Computed values

* molybdenum-tungsten glass (51 at.% Mo and 49 at.% W): r²SCAN (remark: a learned potential made the glass; some cells are partly ordered; not converged) absolute Seebeck coefficient at room temperature 2.3 μV K⁻¹
* tantalum-nickel glass (78 at.% Ta and 22 at.% Ni): r²SCAN (remark: a learned potential made the glass; some cells are partly ordered; not converged) absolute Seebeck coefficient at room temperature 0.5 μV K⁻¹